Simulation summary

Formula & Space group & Case & Theory & Remark & Result & expt. \\
\hline
MgCdZn$_2$S$_4$ & Cm & - & DFT (r2SCAN) & - & computed electronic band gap 2.5 eV & - \\
MgLa2TiO6 & P21/c & (010) surface, 11.1 Å film & DFT (PBE) & - & computed minimum vertical band gap 3.052 eV & - \\
ordered Mg$_{0.5}$Cd$_{0.5}$Te & P3m1 & - & GLLB-SC & - & computed electronic band gap 2.4 eV & - \\
VMo$_3$N$_4$ & P$\bar{3}$m1 & Ti atom occupying a vanadium lattice site (Ti$_{V}$), substituted fraction x = 1/4 & PW91 & doubtful: it includes the strain energy of another functional's geometry & substitution energy E$_{sub}$ -1.0 eV & - \\
YScTa$_2$O$_8$ & P2 & - & DFT (PBEsol) & - & density ρ 7.170 g/cm^3; mean nearest-neighbor separation 1.964 angstrom; lattice constant a 4.958 angstrom; lattice constant b 5.642 angstrom; lattice parameter c 5.173 angstrom; β (conventional cell) 93.47 degrees & - \\
ordered Si$_{0.25}$Ge$_{0.75}$C & P$\bar{4}$3m & - & MACE-MPA-0+D3(BJ) (machine-learned potential) & - & atomic volume 12 Å3/atom & - \\
NaI & - & (110) film, about 11 Å thick, with Li for the outermost Na & DFT (PBEsol) & - & E$_{vac}$ − E$_{VBM}$ 5.9 eV & - \\
ordered Si$_{0.5}$Sn$_{0.5}$(100) surface & Pmma & 16.6 Å slab, dangling bonds saturated with H & DFT (r2SCAN) & - & E$_{vac}$ − E$_{VBM}$ 4.5 eV & - \\
nickel trialuminide & C2/m & - & DFT (LDA) & - & density of electronic states g(E) within roughly 0.4 eV on either side of the Fermi level 0.357 states/eV per atom & - \\
wurtzite aluminum nitride(10$\bar{1}$0) surface & P6$_3$mc & 10.8 Å thick film & DFT (LDA) & - & E$_{vac}$ − E$_{VBM}$ 5.9 eV & AlN (P63mc): ionisation energy = 9.5 eV (air-exposed epitaxial film, unchanged after sputter and anneal, synchrotron ARUPS) \\
TlGaPAs & R3m & Pb atom occupying a Ga lattice site (Pb$_{Ga}$), 25% Pb doping & DFT (r2SCAN) & - & computed HOMO-LUMO gap 0.000 eV & - \\
CdInAlO$_4$ & Imma & neutral vacancy on the Al sublattice (V$_{Al}$), 28 atoms per supercell, pure elements as reference & PET-OMat-S+D3(BJ) (machine-learned potential) & - & E$_{form}$ 11.3 eV & - \\
ordered Ge$_{0.5}$Si$_{2.5}$N$_4$ & Pm & neutral vacancy on the N sublattice (V$_{N}$) (site 5 of 8), 28-atom supercell & DFT (PBEsol) & doubtful & net spin magnetisation per cell 0.417 μ_B; maximum local spin moment 0.026 μ_B & - \\
Ga$_2$AlBN$_4$ & Pm & neutral vacancy on the B sublattice (V$_{B}$), 32-atom supercell & DFT (PBEsol) & - & maximum local spin moment 0.441 μ_B & - \\
Li$_2$CdSnGe$_2$ & R3m & - & PET-OMAD-S (machine-learned potential) & - & lowest zone-center optical phonon frequency (negative if imaginary) 34.31 1/cm & - \\
Pb4TeSSe2 & I4/mmm & (100) surface, 15.4 Å film & r²SCAN+rVV10 & - & EA 3.8 eV & - \\
ordered Mg$_{0.5}$Zn$_{0.5}$O & P3m1 & Ag atom occupying a Zn lattice site (Ag$_{Zn}$), substituted fraction x = 1/9 & DFT (PBE) & - & lattice constant a 3.309 angstrom; lattice parameter c 5.264 angstrom; average distance from the dopant site to its 4 nearest neighbors 2.237 angstrom; ΔV/V (per-atom volumes) 1.654 % & - \\
La$_4$ScIn$_3$O$_{12}$ & P$\bar{1}$ & - & DFT (PBEsol) & - & atomic volume 14 Å3/atom & - \\
SrMg$_3$Se$_4$ & Pm$\bar{3}$m & - & rev-vdW-DF2 & - & ΔH$_f$ -1.3 eV atom⁻¹ & - \\
ordered W$_{0.5}$Mo$_{0.5}$Se$_2$ & Pmmn & neutral Mo-on-W antisite defect (Mo$_{W}$), 24 atoms per supercell, pure elements as reference & PET-OMat-S (machine-learned potential) & doubtful: it includes the strain energy of another functional's geometry & E$_{form}$ -0.4 eV & - \\
IrCoAl$_2$ & - & (110) thin film, approximately 8 Å thick, with Pt on the outermost Al sites & DFT (PBEsol) & - & magnetic moment 0.3 μ_B/atom & - \\
ScTaS6 & Pm & - & PET-OMat-S+D3(BJ) (machine-learned potential) & - & atomic volume 19 Å3/atom & - \\
SnSiGeN$_4$ & Pm & - & DFT (r2SCAN) & - & mean bond length at the Ge site for 4-fold coordination 1.875 angstrom; mean bond length at the Si site for 4-fold coordination 1.760 angstrom & - \\
KLaC$_2$O$_6$ & Pmn2$_1$ & - & PBE+D3(BJ) & - & computed electronic band gap 3.9 eV & - \\